We ran PBEsol on In₂GaAsBi₂ (Imm2) and found that its density of states within about 0.2 eV of the Fermi level is 0.117 states/eV per atom, its shear modulus (Hill average) is 18.37 GPa, its Young's modulus (Hill average) is 48.18 GPa, its Poisson's ratio (Hill average) is 0.312, its longitudinal speed of sound in a polycrystal is 3.143 km/s and its transverse speed of sound in a polycrystal is 1.644 km/s.

When ZrOTe (P4/nmm) is calculated with PBEsol, the volume is 19.4 Å³/atom.

When GaBNAs (P6̄m2) is calculated with rev-vdW-DF2 (remark: doubtful: the gap is so narrow that the bands may be inverted), the mean electron mass is 0.10 m_e.

We ran PET-MAD-S 1.6 (machine-learned potential) on ZrNbGaC (P-6m2) and found that its lowest optical phonon at the zone centre (negative if imaginary) is 75.14 cm⁻¹.

When NiLaSb (F4̄3m) is calculated with PBEsol (remark: doubtful), the mean electronic relative permittivity is 21.19 and the long-wavelength refractive index (mean over directions) is 4.604.

We ran HSE06 on Ni₂BaSi (R3̄m) and found that its volume is 19.5 Å³/atom.

When CuRh₂Zr (P4/mmm) is calculated with r2SCAN, the density of states within about 0.2 eV of the Fermi level is 0.821 states/eV per atom and the mean Fermi velocity is 3.107 10⁵ m/s.

We ran PBEsol on BiCaAsO₆ (P312) (+1% (112̄0) biaxial strain) and found that its energy relative to the unstrained cell is 1.270 meV/atom and its mean in-plane stress, positive in tension is 1.531 GPa.

We ran PET-MAD-S 1.6 (machine-learned potential) on Cd₄Sr (I4/mmm) (remark: doubtful: it relaxed to a cell whose proportions differ from the given one's by over 8%) and found that its volume is 26.8 Å³/atom.

When ZrScN (P6̄m2) is calculated with HSEsol, the elastic constant C33 is 247.1 GPa, the elastic constant C44 is 41.94 GPa, the Poisson's ratio (Hill average) is 0.259, the longitudinal speed of sound in a polycrystal is 6.658 km/s, the transverse speed of sound in a polycrystal is 3.799 km/s and the elastic Debye temperature is 504.6 K.

We ran PET-OMAD-S (machine-learned potential) on Mg2LuAs2 (P-3m1) and found that its shear modulus (Hill average) is 24.24 GPa, its Young's modulus (Hill average) is 64.15 GPa, its elastic constant C11 is 85.08 GPa, its elastic constant C12 is 53.10 GPa, its elastic constant C13 is 43.82 GPa and its elastic constant C33 is 93.24 GPa.

We ran PBEsol on Cu3N (Pm-3m) (+2.25% biaxial strain in the (001) plane) and found that its lowest optical phonon at the zone centre (negative if imaginary) is 87.18 cm⁻¹.

When Zn₃Pd₂Ti (P4mm) is calculated with r2SCAN, the net moment is 0.11 μB/atom.

We ran AM05 on Pt₂WNb (Pmmm) and found that its energy of formation is -0.44 eV/atom.

When ZnCo₂ZrHf (Imm2) is calculated with OFR2, the density of states within about 0.2 eV of the Fermi level is 0.880 states/eV per atom.

We ran GFN1-xTB (tight binding) on AlGa₂P₃ (P3m1) (+2% (0001) biaxial strain) and found that its volume is 22.8 Å³/atom.

We ran WC on SnSi₅ (I4̄m2) (remark: doubtful: the gap is so narrow that the bands may be inverted) and found that its hole mass (harmonic mean over directions) is 0.175 m_e.

We ran HSE06 on Ca4AsP11 (P1) and found that its density is 2.655 g/cm³, its mean distance to the nearest neighbour is 2.380 Å, its lattice constant a is 5.902 Å, its lattice constant b is 7.808 Å, its lattice constant c is 8.380 Å and its mean distance from the Ca site to its 10 nearest neighbours is 3.239 Å.

We ran HSE06 on In₃Zn₃Pt₂PdZr₃ (Imm2) (at 20 GPa) and found that its volume is 16.0 Å³/atom.

When Ga₆AuLa (P4/mmm) is calculated with HSE06 (remark: without LO-TO splitting), the top optical phonon is 255 cm-1.

We ran PBEsol on delafossite InAgO₂ (R3̄m) (uniaxial ε_[112̄0] = +2%, ε⊥ = 0) and found that its energy relative to the unstrained cell is 2.600 meV/atom and its uniaxial stress, positive in tension is 3.256 GPa.

We ran MS2 on GaAl₂Zr (I4/mmm) and found that its density of states within about 0.2 eV of the Fermi level is 0.306 states/eV per atom and its mean Fermi velocity is 6.824 10⁵ m/s.

We ran r2SCAN+SOC on BiRb₂SbO₄ (C2) (uniaxial strain ∥ [100]: -1.5%) and found that its energy relative to the unstrained cell is 0.507 meV/atom and its uniaxial stress, positive in tension is -0.510 GPa.

When In₂CuAgS₄ (I4̄2m) is calculated with PBEsol, the elastic constant C44 is 29.64 GPa, the Poisson's ratio (Hill average) is 0.363, the longitudinal speed of sound in a polycrystal is 4.462 km/s, the transverse speed of sound in a polycrystal is 2.071 km/s and the elastic Debye temperature is 247.1 K.

We ran PET-OMAD-S+D3(BJ) (machine-learned potential) on wurtzite GaN (P63mc) (+2.25% shear strain between [11-20] and [1-100]) and found that its mean lattice thermal conductivity at 300 K is 220.1 W/(m K), its lattice thermal conductivity across the c axis at 300 K is 222.3 W/(m K), its lattice thermal conductivity along the c axis at 300 K is 215.8 W/(m K) and its mean lattice thermal conductivity at 300 K with a single isotope of each element is 290.0 W/(m K). Experimentally, GaN (P63mc) has a thermal conductivity of 2 W/(cm K) (single crystal, 1e+18 carriers per cm³, in the basal plane, 298 K, n-type, laser flash). Experimentally, unstrained GaN (P63mc) has a thermal conductivity of 200 W/(m K) (along c). Experimentally, unstrained GaN (hexagonal, P63mc) has a thermal conductivity of 210 W/(m K).

We ran HSE06 on CuAu₃ (Pm3̄m) (uniaxial strain ∥ [111]: -4.5%) and found that its lowest optical phonon at the zone centre (negative if imaginary) is 76.48 cm⁻¹.

When Ca2CdTeO6 (Fm-3m) is calculated with MACE-MPA-0 (machine-learned potential), the energy of formation is -1.92 eV/atom.

We ran HISS on V₅TaSe₄ (Cmmm) and found that its density of states within about 0.4 eV of the Fermi level is 0.497 states/eV per atom.

When rhombohedral FeBiO₃ (R3c) (+2% (101̄0) biaxial strain) is calculated with HSE06, the calculated band gap is 3.61 eV.

We ran HSE06 on In₂AuAg₃Y₂ (P4̄m2) and found that its calculated band gap is 0.00 eV.

When Al₃LaMg₄ (P4/mmm) is calculated with PBEsol, the bulk modulus is 49 GPa.

When Ta2GaC MAX phase (P63/mmc) (+2.4% uniaxial strain along [1-100]) is calculated with PBEsol (remark: without LO-TO splitting), the top optical phonon is 690 cm-1.